Simulation summary

r2SCAN + spin-orbit coupling run on KGeH2 (space group P1) finished: valence spin splitting = 30 meV, conduction spin splitting = 15 meV
r2SCAN + spin-orbit coupling run on C13H20ClGaN2O2 (space group P-1) finished: valence spin splitting = 0.00 meV, valence spin splitting coefficient α = 0.00 eV Å, conduction spin splitting = 0.00 meV, conduction spin splitting coefficient α = 0.00 eV Å
r2SCAN + spin-orbit coupling run on Mg3ZrTi2N6 (space group C2/m) finished: valence spin splitting = 0.00 meV, valence spin splitting coefficient α = 0.00 eV Å, conduction spin splitting = 0.00 meV, conduction spin splitting coefficient α = 0.00 eV Å
r2SCAN + spin-orbit coupling run on Rb5(HF2)F4·2H2O (space group Pccn) finished: valence spin splitting = 0.00 meV, valence spin splitting coefficient α = 0.00 eV Å, conduction spin splitting = 0.00 meV, conduction spin splitting coefficient α = 0.00 eV Å
r2SCAN + spin-orbit coupling run on RbAcTa2O7 (space group P4/mmm) finished: valence spin splitting = 0.00 meV, valence spin splitting coefficient α = 0.00 eV Å, conduction spin splitting = 0.00 meV, conduction spin splitting coefficient α = 0.00 eV Å
r2SCAN + spin-orbit coupling run on BaCdIn2Cl6 (space group R-3) finished: valence spin splitting = 0.00 meV, valence spin splitting coefficient α = 0.00 eV Å, conduction spin splitting = 0.00 meV, conduction spin splitting coefficient α = 0.00 eV Å
r2SCAN + spin-orbit coupling run on Mg3N2 (space group R-3c) finished: valence spin splitting = 0.00 meV, valence spin splitting coefficient α = 0.00 eV Å, conduction spin splitting = 0.00 meV, conduction spin splitting coefficient α = 0.00 eV Å
r2SCAN + spin-orbit coupling run on KSrBiHfO6 (space group F-43m) finished: valence spin splitting = 0.00 meV, conduction spin splitting = 0.00 meV